Calculated properties

At the DFT-PBEsol level, V<sub>5</sub>Ni (010) (#65) (18.1 Å thick layer) shows a surface energy of 3.2 J/m².